Computed values

r2SCAN+rVV10 run on NdBiAl2O6(11-23) surface in R3 finished: surface formation energy = 1.62 J/m²